Within PBEsol, C₁₃H₁₁Br₂N₂Sb (space group Cm) (+1.6% biaxial strain in the (001) plane, other dimensions held) is found to have a computed smallest direct gap of 1.985 eV.
Within PET-OMAD-S+D3(BJ) (machine-learned potential), C₁₆H₄Br₄N₄ (space group P-1) (remark: doubtful: it relaxed to a cell whose proportions differ from the given one's by over 8%; without LO-TO splitting) is found to have a highest zone-center phonon of 3094 cm⁻¹.
Within WC, Zr5Sb4 (space group P63/mcm) (-3% biaxial strain in the (11-20) plane) is found to have a computed band gap of 0.00 eV.
HfTe2 (space group P63mc) (-0.8% biaxial strain in the (0001) plane) was studied in WC, where its computed band gap equals 0.00 eV.
HfZr3N4 (space group C2/m) (+1.5% uniaxial strain along [100]) was studied in PBEsol, where its volume equals 11.8 Å³ per atom.
Zr4VO3N2 (space group R-3m) was studied in MS-B86bl (remark: doubtful), where its spin polarisation near the Fermi level equals -7.64 %.
μ-Co₆Nb₇ was studied in PBEsol, where its volume equals 13.8 Å³ per atom.
ZnVAlO4 (space group Imma) (spins ferromagnetic) was studied in PBEsol, where its volume equals 10.0 Å³ per atom.
Within HSE06, Pd₅ZnZr (space group P4/mmm) is found to have an elastic constant C44 of 74.23 GPa, a Poisson's ratio (Hill average) of 0.332, a longitudinal speed of sound in a polycrystal of 4.652 km/s, a transverse speed of sound in a polycrystal of 2.334 km/s and an elastic Debye temperature of 308.0 K.
MgSiO3 (space group P21/c) (+3% biaxial strain in the (100) plane, other dimensions held) was studied in PBEsol, where its lowest optical phonon at the zone centre (negative if imaginary) equals 53.41 cm⁻¹.
Co₄NiPd₄ (space group I4/mmm) was studied in MACE-MPA-0 (machine-learned potential), where its bulk modulus equals 174 GPa.
BiIn₂Ni₃ (space group P6/mmm) (P6/mmm order with 67% unlike pairs) was studied in MACE-MPA-0 (machine-learned potential) (remark: doubtful: a label or description may not fit the structure that was computed), where its energy relative to the P-6m2 order equals -3.044 meV/atom.
Within PBEsol, TiCoGe (space group P-62m) (at 10 GPa) (remark: doubtful: two programs disagree under PBEsol) is found to have an extinction coefficient at 589 nm of 3.413.
Within PBEsol, Al₅Pt₃ (space group Cmmm) (on the lattice of Pt3Cu5) is found to have a density of states within about 0.2 eV of the Fermi level of 0.223 states/eV per atom.
AlHf₂Zn (space group Amm2) was studied in HSE06, where its density of states within about 0.2 eV of the Fermi level equals 0.483 states/eV per atom and its mean Fermi velocity equals 5.897 10⁵ m/s.
Within r²SCAN, Ge₂SeSn₂Te₃ (space group Cm) (+3% shear strain between [010] and [001]) is found to have a mean distance to the nearest neighbour of 2.781 Å, a shortest distance from Sn to its first shell of neighbours of 2.830 Å and a longest distance from Sn to its first shell of neighbours of 3.391 Å.
Nb₃Pt₂ (space group P6₃/mmc) was studied in PBEsol+SOC, where its computed band gap equals 0.00 eV.
Within LDA, Cu₂In₂SbSn (space group R3m) (on the lattice of Au2In2SnSb) (remark: doubtful) is found to have a density of states within about 0.2 eV of the Fermi level of 0.378 states/eV per atom.
C₁₂H₂₄MnN₆O₂S₄ (space group P2₁/c) (at 4 GPa) was studied in optB88-vdW+U, where its magnetic moment equals 0.10 μB per atom.
In₆Rh₄Sc₃Zr₃ (space group Amm2) (at 8 GPa) was studied in PBEsol, where its density of states within about 0.4 eV of the Fermi level equals 0.562 states/eV per atom.
Within PET-OMat-S (machine-learned potential), As₄Ni₄Y₃ (space group Immm) is found to have a shear modulus (Hill average) of 53.25 GPa, a Young's modulus (Hill average) of 137.3 GPa, a Poisson's ratio (Hill average) of 0.289, a longitudinal speed of sound in a polycrystal of 5.067 km/s, a transverse speed of sound in a polycrystal of 2.761 km/s and an elastic Debye temperature of 354.4 K.
NiCu5Al4 (space group P3m1) was studied in r²SCAN+rVV10, where its computed band gap equals 0.00 eV.
Hf₂Ni₄Si₄Zr (space group Immm) was studied in HSE06, where its formation energy equals -0.93 eV per atom.
NiGeF4 (space group C2/c) was studied in PBEsol, where its volume equals 12.5 Å³ per atom.
Within PET-OMat-S (machine-learned potential), Ta3Zr2CN4 (space group P3m1) is found to have a shear modulus (Hill average) of 154.8 GPa, a Young's modulus (Hill average) of 388.3 GPa, an elastic constant C11 of 478.2 GPa, an elastic constant C12 of 135.8 GPa, an elastic constant C13 of 134.1 GPa and an elastic constant C33 of 620.5 GPa.
Within LAK, MnNbO₆Sr₂ (space group Fm-3m) (started as Fm-3m) is found to have a magnetic moment of 0.40 μB per atom.
Within MS2, Al₂Mo₅ (space group R-3m) is found to have a computed band gap of 0.00 eV.
Within mBEEF, FeNiPd (space group P-6m2) is found to have a volume of 12.5 Å³ per atom.
AgAlCuTi (space group F-43m) was studied in LDA, where its formation energy equals -0.20 eV per atom.
LiNb₁₃O₃₃ (space group C2/m) (+2.25% shear strain between [100] and [010]) was studied in PET-OMat-S+D3(BJ) (machine-learned potential), where its shear stress equals 0.320 GPa.
Au₃Ta₂ (space group I4/mmm) (+2% uniaxial strain along [100], other dimensions held) was studied in r²SCAN, where its mean distance to the nearest neighbour equals 2.881 Å, its shortest distance from Au to its first shell of neighbours equals 2.874 Å and its longest distance from Au to its first shell of neighbours equals 3.026 Å.
Nb₂P₄Si₄TaW (space group I4mm) was studied in r²SCAN, where its formation energy equals -0.58 eV per atom.